Calculated properties

Q: What does HSE06 give for the Be–vacancy pair moving on the La sublattice in hexagonal La2O3 [P-3m1] (path: the lowest for long-range travel within one plane, charge -4) (remark: the pair may not be bound; not checked against measurements)?
A: The migration barrier is 0.69 eV.